Simulation summary

When MgPb3Se3Te (space group #25) is calculated with r²SCAN (remark: doubtful), the hole mass (harmonic mean over directions) is 0.120 m_e.